Computed values

We ran PBEsol on HSE06 geometries on a defect pair of a Na atom occupying a Mg lattice site and a N atom occupying an O lattice site in rock-salt magnesium oxide (q = +3, S = 1/2, approximately C1 symmetry) and found that its spin population summed over all Mg atoms is 0.05 electrons, its spin population summed over all N atoms is 0.48 electrons, its spin population summed over all Na atoms is 0.00 electrons and its spin population summed over all O atoms is 0.47 electrons.